DFT results

At the DFT (r2SCAN) level, CaTaGe3 [P6_3/mmc, no. 194] shows a ΔHf of -0.4 eV per atom.
At the DFT (r2SCAN) level, TiMn6Al6 [Imm2, no. 44] shows a ΔHf of -0.2 eV per atom.